Simulation summary

Within r2SCAN+U+rVV10, C10H14MnO12 (C2/c) is found to have a mean Bader basin volume V_Bader of Mn of 10.1 Å³, a mean Bader basin volume V_Bader of H of 3.4 Å³, a mean Bader basin volume V_Bader of C of 7.6 Å³ and a mean Bader basin volume V_Bader of O of 16.5 Å³.